Calculated properties

Sc4PtGaO (space group Cmcm, #63) by r2SCAN => quadrupole coupling size (O) 1.55 MHz, highest NQR line (O) 0.466 MHz
BaCuZnGa2 (space group I-4m2, #119) by r2SCAN => quadrupole coupling size (Cu) 8.20 MHz, highest NQR line (Cu) 4.10 MHz, field gradient Vzz (Ga) 3.51 ×10²¹ V/m², field gradient's asymmetry (Ga) 0.71, quadrupole coupling size (Ga) 14.5 MHz, highest NQR line (Ga) 7.83 MHz
NbNi2Pd3 (space group Cmmm, #65) by r2SCAN => quadrupole coupling size (Ni) 13.0 MHz, highest NQR line (Ni) 6.50 MHz
ZnInGaTe3S (space group P1) by r²SCAN+rVV10 => quadrupole coupling size (In) 36.1 MHz, highest NQR line (In) 5.91 MHz, field gradient Vzz (Ga) 1.30 ×10²¹ V/m², field gradient's asymmetry (Ga) 0.54, quadrupole coupling size (Ga) 5.38 MHz, highest NQR line (Ga) 2.82 MHz
MnRuZn2 (space group I4/mmm, #139) by r2SCAN => quadrupole coupling size (Ru) 45.6 MHz, highest NQR line (Ru) 13.7 MHz, field gradient Vzz (Zn) -4.09 ×10²¹ V/m², field gradient's asymmetry (Zn) 0.00, quadrupole coupling size (Zn) 12.1 MHz, highest NQR line (Zn) 3.62 MHz
Cs3La3UTe8 (space group R-3m, #166) by r²SCAN+rVV10 => quadrupole coupling size (La) 15.2 MHz, highest NQR line (La) 3.26 MHz
Co3InSnS2 (space group R-3m) by r2SCAN => quadrupole coupling size (S) 6.41 MHz, highest NQR line (S) 3.20 MHz
K2NiF4-type Ba2ZrS4 by r²SCAN+rVV10 => quadrupole coupling size (Zr) 3.10 MHz, highest NQR line (Zr) 0.931 MHz
LaCrAl11 (space group C2/m) by r2SCAN => quadrupole coupling size (Cr) 4.00 MHz, highest NQR line (Cr) 2.01 MHz
Nb4CoNi (space group P4/mcc, #124) by r2SCAN => quadrupole coupling size (Co) 7.59 MHz, highest NQR line (Co) 1.63 MHz, field gradient Vzz (Ni) 2.39 ×10²¹ V/m², field gradient's asymmetry (Ni) 0.00, quadrupole coupling size (Ni) 9.35 MHz, highest NQR line (Ni) 4.67 MHz
MnCoRh2 (space group P4/mmm, #123) by r2SCAN => quadrupole coupling size (Co) 14.7 MHz, highest NQR line (Co) 3.14 MHz, field gradient Vzz (Rh) 1.51 ×10²¹ V/m², field gradient's asymmetry (Rh) 0.22
La2AuGa (space group P4/mmm) by r2SCAN => quadrupole coupling size (Ga) 19.2 MHz, highest NQR line (Ga) 9.62 MHz